{"compound": "Th", "space_group": "Fm-3m", "system": "(210) surface", "method": "DFT (PBE)", "work function Φ [eV]": 3.08, "measured": "Th (Fm-3m): work function = 3.35 eV (outgassed surface, thermionic emission)"}
{"compound": "Si(001) surface with 1 added Cl and 2 added Ge (configuration 399624)", "method": "Our DFT code (PBEsol)", "ΔE vs. initial structure [eV]": -1.13}
{"compound": "Ca2Ir2I", "space_group": "P-6m2, #187", "system": "ion: I, by: vacancy", "method": "the learned potential PET-OMat (on structures that it relaxed and DFT didn't)", "E_m for I vacancy migration (ML potential) [eV]": 0.49}
{"compound": "Mg2Zn5Ge4TeO18", "space_group": "P3, #143", "method": "DFT (PBEsol)", "volume per atom [Å3/atom]": 10.2}
{"compound": "PbCdF6", "space_group": "R-3, #148", "method": "DFT (r2SCAN)", "magnetic moment [μB/atom]": 0.00}
{"compound": "ThCoGa4", "space_group": "Cmcm, #63", "system": "(010)-oriented surface, nonmagnetic calculation", "method": "r2SCAN+rVV10", "γ_surf [J/m2]": 1.54}
{"compound": "In4AsP3 (thickness 0.5 µm, doping 5e16 cm⁻³)", "method": "VASP (mBJ)", "reverse breakdown voltage [V]": 23.9, "log10 of the tunneling current density at breakdown [A/cm²]": -7.08, "electron impact ionization threshold [eV]": 3.17, "v_drift of electrons at breakdown [10⁷ cm/s]": 0.500}
{"compound": "mercury indium selenide (HgIn2Se4)", "space_group": "P-42m, #111", "method": "DFT (r2SCAN)", "magnetic moment [μB/atom]": 0.00}